Simulation summary

Calculations on reacted HCOOH (turned into C2H5O2 (with CH3 from the slab, on Si)) on amorphous SiO2 with 2.1 OSiMe3 and 2.1 OH per nm² (coverage 0.69 × 10¹⁴ cm⁻²) with r2SCAN on r2SCAN+rVV10 geometries (remark: one small patch, and a learned potential made the glass; the surface is metastable, as it has a lower form; other products may be lower) yield an E_vac(with adsorbate) − E_vac(without adsorbate) of 0.34 eV.
Calculations on reacted ZrCp(NMe2)3 (turned into C11H24N3Zr (with H from the slab, on O)) on Si(100)-(2×1) with every dimer capped by one OH and one H, the OH groups aligned on one side of the row (coverage 0.85 × 10¹⁴ cm⁻²) with r2SCAN on r2SCAN+rVV10 geometries (remark: other products may be lower) yield an E_vac(with adsorbate) − E_vac(without adsorbate) of -0.76 eV.
With r2SCAN on r2SCAN+rVV10 geometries, we obtain for intact adsorbed EtSH on amorphous Al2O3 with 7.2 F atoms/nm² (coverage 0.90 × 10¹⁴ cm⁻²) (remark: one small patch, and a learned potential made the glass; the surface is metastable, as it has a lower form; a bond of the surface opens) an E_vac(with adsorbate) − E_vac(without adsorbate) of -0.84 eV.
With r2SCAN on r2SCAN+rVV10 geometries, we obtain for intact adsorbed N2O on amorphous HfO2 with 6.7 OH per nm² (coverage 0.84 per nm²) (remark: one small patch, and a learned potential made the glass) an E_vac(with adsorbate) − E_vac(without adsorbate) of -0.05 eV.
With r2SCAN on r2SCAN+rVV10 geometries, we obtain for intact adsorbed RuCp2 on bare a-InGaZnO4 (coverage 0.86 × 10¹⁴ cm⁻²) (remark: one small patch, and a learned potential made the glass; a bond of the surface opens) an E_vac(with adsorbate) − E_vac(without adsorbate) of -1.81 eV.
Calculations on the adsorbed product of the step N-H* + WF6 → N-WF5* + HF on Si3N4(0001) (β phase, NH2: 6.0 nm⁻², NH: 6.0 nm⁻²) (coverage 0.67 × 10¹⁴ cm⁻²) with r2SCAN on r2SCAN+rVV10 geometries (remark: the product may have lower forms) yield an E_vac(with adsorbate) − E_vac(without adsorbate) of 1.98 eV.